First-principles data

In₂Al₅As₄Sb₃ [No. 160], under uniaxial strain of +0.75% in the [0001] direction | HSE06 | theoretical minimum direct band gap: 0.296 eV
TiCu₅ [No. 216] | r2SCAN+D3(BJ) | V/N: 12.2 Å^3/atom
Ta₃Co₇FeAl [No. 156] | HSEsol | theoretical Eg: 0.00 eV
Ge₂Te₃ [No. 162], under uniaxial strain of +0.5% in the [0001] direction | HSE06 | theoretical Eg: 0.00 eV